DFT results

Q: What does PBE+D3(BJ) give for NbMoS3Se in No. 156?
A: The a is 3.258 Å and the cell length c is 12.08 Å.